Calculated properties

Calculations on a two-dimensional (2D) nanosheet of Zn2PBr (two layers, turned 180°, Br over P) with PET-OMat-S+D3(BJ) (machine-learned potential) yield a binding energy per unit area between the two layers of 0.207 J/m².
With optB88-vdW, we obtain for Si2TeS3 [C2] (remark: doubtful: it includes the strain energy of another functional's geometry) a formation energy per atom of -0.6 eV/atom.
With PET-OMat-S (machine-learned potential), we obtain for Ni3Pt3CoMn [Pmmm, orthorhombic] (2 + 2 superlattice) an arithmetic mean of the Voigt and Reuss shear moduli of 91.22 GPa and a Hill Young's modulus EH of 232.9 GPa.
With PBE+D3(BJ), we obtain for a two-dimensional (2D) nanosheet of SnTe2 (tin ditelluride) (two layers, turned 180°, Te over Te) a binding energy per unit area between the two layers of 0.227 J/m².
Calculations on cubic Laves phase Ni2Hf with PBE yield a formation energy per atom of -0.5 eV/atom.
With PBE+D3(BJ), we obtain for a sheet of CdBr2 (two layers, turned 180°, Br over Br) an ionization energy of 7.2 eV.
With PBEsol, we obtain for SrPtAl [P-6m2] a DOS near EF (about ±0.4 eV) of 0.602 states/eV per atom.
With LDA, we obtain for SnZrSe2S2 [Cm, monoclinic] (1 + 1 superlattice) a DOS near EF (about ±0.4 eV) of 0.204 states/eV per atom.
Calculations on W2Nb [Fmmm, orthorhombic] with vdW-DF-C09 yield a DOS near EF (about ±0.4 eV) of 0.476 states/eV per atom.
Calculations on Pb2La3Ca3 [R-3m, rhombohedral] (2 + 2 superlattice) with PET-MAD-S 1.6 (machine-learned potential) yield a formation energy per atom of -0.5 eV/atom.
Calculations on WNb [Pm-3m, cubic] (1 + 1 superlattice) with PBE yield a calculated electronic band gap of 0.0 eV.
With WC, we obtain for Pd2NiPtGe4 [Pm] (2 + 2 superlattice) a DOS near EF (about ±0.4 eV) of 0.285 states/eV per atom.